thortveitite-type Zn2V2O7 by hybrid DFT (HSE06) (remark: doubtful) -> electron effective mass 1.30 electron masses
KAlBiH (P3m1) by DFT (r2SCAN) -> electron effective mass 0.08 electron masses
CaNa2I4 (C2/m) by HSEsol (remark: doubtful) -> electron effective mass 0.28 electron masses
KMgBiI6 (P312), at 3 GPa by DFT-PBEsol -> electron effective mass 0.59 electron masses
willemite-II Si3N4 (I-43d), (001) biaxial strain, ε = +1.5% by GFN1-xTB (tight binding) -> electron effective mass 0.74 electron masses; vs expt.: Si3N4 (amorphous): electron mass 0.5 m_e (film, approximate value)
Yb2FeH6 (Fm-3m) by DFT (r2SCAN) -> electron effective mass 1.06 electron masses
Ga4Al3Sb3As4 (Imm2) by BLYP+D3(BJ) -> electron effective mass 0.04 electron masses
CS14 (R-3m), at 1 gigapascals by TM -> electron effective mass 0.57 electron masses
rhombohedral USrO4 by DFT-PBEsol (remark: doubtful: two programs disagree under PBEsol) -> electron effective mass 3.98 electron masses
Cs2FeSe2O6 (R-3m) by OFR2 (remark: doubtful) -> electron effective mass 4.76 electron masses
BaPbHgO2Cl2 (Cm) by hybrid DFT (HSE06) -> electron effective mass 0.80 electron masses
C7H6N2 (P21), at 1 GPa by DFT (LDA) (remark: doubtful) -> electron effective mass 3.11 electron masses
Na2SrSe2 (P-3m1) by DFT-PBEsol -> electron effective mass 0.22 electron masses
AsN9 (R-3) by r2SCAN+rVV10 -> electron effective mass 5.82 electron masses
Li2O (Pnma), -1.5% uniaxial strain along [001] by DFT (r2SCAN) (remark: doubtful: the differences between the cells may be largely numerical noise or rounding) -> electron effective mass 0.83 electron masses
gamma-MgH2 (Pbcn), +1.6% strain along the [010] axis, no transverse cell relaxation by TM -> electron effective mass 0.55 electron masses
Cd5Zn2Se7 (R3m), +1.5% biaxial strain in the (0001) plane, other dimensions held by DFT (r2SCAN) -> electron effective mass 0.10 electron masses
ordered Sn1.5GeSi0.5N4 (R3m), under uniaxial strain of -0.5% in the [1-100] direction by hybrid DFT (HSE06) -> electron effective mass 0.25 electron masses
Na2SrBe2F8 (R-3m), +3.6% shear deformation between [11-20] and [1-100] by DFT-PBEsol -> electron effective mass 0.55 electron masses
Na2ZnGeTe4 (I-4), on the lattice of Na2ZnSnTe4 by hybrid DFT (HSE06) -> electron effective mass 0.28 electron masses
CH3F (P21/c), at 4 GPa by HSE06+D3(BJ) (remark: doubtful: the cells may differ in a second way, such as a distortion that only some of them made, so their differences needn't come from the stated change) -> electron effective mass 0.92 electron masses
Ba2In2O5 (C2/m) by DFT (r2SCAN) -> electron effective mass 0.32 electron masses
YSc2AlN4 (C2/m), +2% equibiaxial strain in (010), other strain components zero by DFT-PBEsol -> electron effective mass 0.28 electron masses
anorpiment (As2S3) (P-1), at 2 GPa by HSE06+D3(BJ) -> electron effective mass 0.62 electron masses